## TaSi2 (space group P6222), interstitial F
DFT-r2SCAN results
relaxation volume (243-site supercell): 13.9 Å³
distance from the defect atom to the nearest Si atom: 1.71 Å
Bader charge of the F defect atom: -0.97 e

## unsupported (001) nanosheet comprising 8 cationic layers of orthorhombic Pca21-HfO2, polar axis c, bare, faces named by its polarization as cut
r2SCAN+rVV10 results
remark: not checked against measurements; the film left that phase as it relaxed, and what it became depends on the search
mean bond length of O bound to 2 cations (at the polarization's negative face): 2.03 Å
mean Bader charge of O bound to 2 cations (at the polarization's negative face): -1.28 e
mean bond length of O bound to 3 cations (at the polarization's negative face): 2.04 Å
mean Bader charge of O bound to 3 cations (at the polarization's negative face): -1.27 e
mean bond length of O bound to 4 cations (at the polarization's negative face): 2.23 Å
mean Bader charge of O bound to 4 cations (at the polarization's negative face): -1.36 e

## amorphous In-Ga-Zn-O (In:Ga:Zn = 2:1:1), In atom (neighbours O at 2.19, 2.20, 2.21, 2.21, 2.23 and 2.29 Å; nearest metal Zn at 3.25 Å; 3.28 Å from the defect) at interstitial H (charge 0; as H on metal; nearest metals Zn at 1.8 Å, Zn at 1.9 Å, In at 2.0 Å, Zn at 2.4 Å and Ga at 3.2 Å)
HSE06 on r2SCAN geometries results
remark: a learned potential made the glass; this form is never the stable one in HSE06
net s spin on the atom (in its PAW sphere): -0.001 electrons
net p spin on the atom (in its PAW sphere): -0.001 electrons
net d spin on the atom (in its PAW sphere): 0.001 electrons

## rutile-type TiO2–SiO2 superlattice with (101) interfaces, 1 and 1 cation planes in turn, stress-free, space group P21, the ideal rutile cell's axes
r2SCAN+rVV10 results
remark: this method missed its lab check; the cell is polar, so this may be a frozen ferroelectric's response; undoped rutile TiO2 comes out much too soft
soft-mode frequency along a: 104 cm-1
soft-mode frequency along b: 85 cm-1
soft-mode frequency along c: 200 cm-1
soft-mode share of the ionic permittivity along a: 0.83
soft-mode share of the ionic permittivity along b: 0.78
soft-mode share of the ionic permittivity along c: 0.46

## an isolated pair of neutral F and Y atoms, lowest electronic state found, relative to the separate atoms
scalar-relativistic MP2 results
remark: not checked against measurements
interaction energy (0.45 Å apart): 980.5 eV
interaction energy (0.5 Å apart): 732.9 eV
interaction energy (0.6 Å apart): 422.7 eV
interaction energy (0.7 Å apart): 242.3 eV
interaction energy (0.8 Å apart): 138.9 eV
interaction energy (0.9 Å apart): 80.83 eV

## oxidation of the Si–Ge bond in the SiGe cluster model SiH2F-GeH3 by HO2⁻ in water, 3 further explicit waters, etchant at 1 mol/L, multistep oxidation
ωB97M-V/C-PCM//B3LYP-D4 results
remark: this method missed its lab check; no saddle was found, so a constrained structure stands in for it; in ωB97M-V/SMD it lies below a neighboring minimum, so is no barrier from that side
Gibbs energy of the first transition state relative to the separated reactants (Si-O forms, 25 °C): 17.5 kJ/mol

## amorphous InGaZnO4 (cooled at 3 K/ps), O atom (bonded to 1 In, 1 Ga and 1 Zn at 1.80 to 2.10 Å), defect-free, quenched sample 7
DFT-r2SCAN results
remark: such values missed their lab check; a learned potential made the glass
quadrupole coupling C_Q of ¹⁷O: 5.62 MHz
field-gradient asymmetry η: 0.58

## pristine Mo(110), F atom (in F3Si; bonded to Si) of reacted SiF4 (split into F3Si (on Mo) and F (on Mo)), coverage 0.89 per nm²
PBEsol ΔSCF on r2SCAN+rVV10 geometries results
remark: not checked against measurements; other products may be lower
core-level F 1s binding-energy shift (relative to F bonded to Si in gaseous SiF4, after adding the adsorbate-free surface's work function): -3.92 eV